AuCuP₂Sr₂ (#187)
functional: r²SCAN
interband ε2 (3 eV): 9.8
interband ε2 (5 eV): 6.4